{"formula": "orthorhombic intermetallic Ir₈AgPtCu₂", "sg": "Imm2", "xc": "DFT-HSE06", "E_f [eV/atom]": 0.29}
{"formula": "orthorhombic YRuO₃ (yttrium ruthenium oxide)", "sg": "Pnma", "case": "(100) surface, 8.7 Å film", "xc": "PET-OMat-S (machine-learned potential)", "surface energy [J/m²]": 1.40}
{"formula": "TiSi2-type RuAl₂", "case": "Tc substituting for Ru, 1 in 8", "xc": "DFT-PBEsol", "substitutional energy [eV]": 0.92}
{"formula": "rhombohedral intermetallic Sr₃CaIr₂Rh₆", "sg": "R3m", "xc": "DFT-PBEsol", "cell volume per atom [A^3/atom]": 18.3}
{"formula": "monoclinic Fr₂Na₃LiP₂ (francium sodium lithium phosphide)", "sg": "Pm", "xc": "PET-MAD-S 1.6 (machine-learned potential)", "isotropic aggregate V_S [km s⁻¹]": 1.306, "Debye temperature (elastic) [K]": 139.5}
{"formula": "orthorhombic NaO (sodium oxide)", "sg": "Cmce", "case": "(110) surface, 6.4 Å film", "xc": "N12-SX", "electron affinity (EA) [eV]": 1.08}
{"formula": "tetragonal intermetallic Ta₄Nb₅", "sg": "I4/mmm", "case": "(100) surface, 14.7 Å film", "xc": "DFT-PBEsol", "surface energy [J/m²]": 2.71}
{"formula": "triclinic AgCN₄H₄", "sg": "P1̄", "case": "Pt substituting for Ag, 1 in 4", "xc": "HSE06+D3(BJ)", "calculated electronic gap between occupied and empty levels [eV]": 1.585, "net spin magnetisation per cell [μ_B]": 1, "highest spin magnetic moment among all atomic sites [μ_B]": 0.595}
{"formula": "AgGe2P3", "sg": "Cc", "xc": "DFT-PBEsol", "cell volume per atom [A^3/atom]": 20.7}
{"formula": "Ga4As3Bi", "sg": "C2", "case": "Zn substituting for Ga (next to 2 As and 2 Bi), 1 in 24", "xc": "r²SCAN+D4", "remark": "doubtful", "net spin magnetisation per cell [μ_B]": 0.250, "highest spin magnetic moment among all atomic sites [μ_B]": 0.031}
{"formula": "Ba2FeWO6", "sg": "Fm-3m", "case": "Bi substituting for Fe, 1 in 4", "xc": "DFT-HSE06", "DOS within ~0.4 eV of E_F [states/eV per atom]": 0.082, "spin polarization near the Fermi level [%]": -94.50, "net spin magnetisation per cell [μ_B]": 11, "highest spin magnetic moment among all atomic sites [μ_B]": 3.611}
{"formula": "Li2Sn2Se3", "sg": "P-1", "case": "Pb substituting for Sn, 1 in 10", "xc": "PET-MAD-S 1.6 (machine-learned potential)", "substitutional energy [eV]": -0.50}
{"formula": "cubic Li₃SrNb₄O₁₂ (lithium strontium niobium oxide)", "sg": "Im3̄", "case": "S substituting for O, 1 in 24", "xc": "DFT-r2SCAN", "substitutional energy [eV]": 4.08}
{"formula": "cubic perovskite RbCaH₃", "case": "Y substituting for Ca, 25% Y", "xc": "N12-SX", "remark": "doubtful", "net spin magnetisation per cell [μ_B]": 0.250, "highest spin magnetic moment among all atomic sites [μ_B]": 0.098}
{"formula": "TiTe", "sg": "P4/nmm", "case": "sheet, 1 layer", "xc": "r²SCAN+D3(BJ)", "work function φ [eV]": 3.80}
{"formula": "ZrTa2NbN4", "sg": "P4mm", "xc": "DFT-PBEsol", "calculated electronic band gap [eV]": 0.00}
{"formula": "trigonal Cr₂PdTe₆ (chromium palladium telluride)", "sg": "P3̄1m", "xc": "rVV10", "remark": "without LO-TO splitting", "highest optical phonon frequency at Γ [cm-1]": 217}
{"formula": "intermetallic MgY₂Ag", "case": "(110) surface slab, about 10 Å thick, with Cd for the outermost Ag", "xc": "rev-vdW-DF2", "work function φ [eV]": 3.83}
{"formula": "monoclinic TlFeS₂ (thallium iron sulfide)", "sg": "C2/m", "case": "(100) surface, 15.1 Å film", "xc": "r²SCAN+rVV10", "remark": "not the ground state; doubtful", "DOS within ~0.2 eV of E_F [states/eV per atom]": 0.706}
{"formula": "rhombohedral ZnAlAsSe", "sg": "R3m", "case": "(112̄0) surface, 4.0 Å film", "xc": "DFT-r2SCAN", "electron affinity (EA) [eV]": 3.13}
{"formula": "monoclinic InGeS₃", "sg": "C2/m", "xc": "r²SCAN+D3(BJ)", "average layer-to-layer distance [angstrom]": 10.11}
{"formula": "hexagonal intermetallic Ca₂La₃Sn₃", "sg": "P6₃/mcm", "case": "neutral Sn vacancy, 32-atom cell", "xc": "HISS", "remark": "doubtful: the average over energy may be far from the value at the Fermi level itself, and can even change the other way", "DOS within ~0.4 eV of E_F [states/eV per atom]": 0.419}
{"formula": "orthorhombic Ru₆Al₅P (ruthenium aluminum phosphide)", "sg": "Immm", "case": "(001) surface, 18.8 Å film", "xc": "DFT-PBEsol", "surface energy [J/m²]": 2.50}
{"formula": "monoclinic InGa₆As₇ (indium gallium arsenide)", "sg": "Cm", "case": "neutral Ga vacancy (site 5 of 6), 42-atom cell", "xc": "DFT-PBEsol", "remark": "doubtful: it relaxed to a cell whose proportions differ from the given one's by over 8%", "net spin magnetisation per cell [μ_B]": 0.564, "highest spin magnetic moment among all atomic sites [μ_B]": 0.105}
{"formula": "Nb6Mn3O11", "sg": "P-3m1", "case": "neutral O vacancy (next to 2 Mn and 2 Nb), 40-atom cell", "xc": "DFT-r2SCAN", "remark": "not the ground state", "net spin magnetisation per cell [μ_B]": 30, "highest spin magnetic moment among all atomic sites [μ_B]": 4.359}
{"formula": "Hf2ZrC2N", "sg": "P-3m1", "case": "(11-20) surface, 9.8 Å film", "xc": "DFT-HSE06", "remark": "doubtful: it includes the strain energy of another functional's geometry", "surface energy [J/m²]": 3.58}
{"formula": "Rh4Al", "sg": "I4/m", "xc": "r²SCAN+D3(BJ)", "E_f [eV/atom]": -0.41}
{"formula": "monoclinic CaWO₄ (calcium tungsten oxide)", "sg": "C2/c", "case": "Nb substituting for W, 1 in 4", "xc": "r²SCANh", "calculated widest DOS gap near the Fermi level E_F [eV]": 4.436, "calculated electronic gap between occupied and empty levels [eV]": 0.000, "net spin magnetisation per cell [μ_B]": 1, "highest spin magnetic moment among all atomic sites [μ_B]": 0.190}
{"formula": "tetragonal intermetallic TiCo₃", "sg": "I4/mmm", "xc": "DFT-PBEsol", "unit-cell parameter a [angstrom]": 3.553, "unit cell dimension c [angstrom]": 7.205, "ρ_calc [g/cm^3]": 8.204, "average distance from each atom to its closest neighbor [angstrom]": 2.512, "smallest interatomic separation [angstrom]": 2.512}
{"formula": "CuAu-type NbIr", "case": "(101) surface, 11.4 Å film", "xc": "DFT-PBEsol", "remark": "doubtful: the cells may differ in a second way, such as a distortion that only some of them made, so their differences needn't come from the stated change", "DOS within ~0.2 eV of E_F [states/eV per atom]": 0.646}
{"formula": "Ti3InN2", "sg": "P63/mmc", "case": "neutral N vacancy, 48-atom cell", "xc": "DFT-PBEsol", "DOS within ~0.4 eV of E_F [states/eV per atom]": 0.521}
{"formula": "cubic Cs₂NpBr₆ (cesium neptunium bromide)", "sg": "Fm3̄m", "xc": "DFT-r2SCAN", "remark": "not the ground state", "highest spin magnetic moment among all atomic sites [μ_B]": 2.970}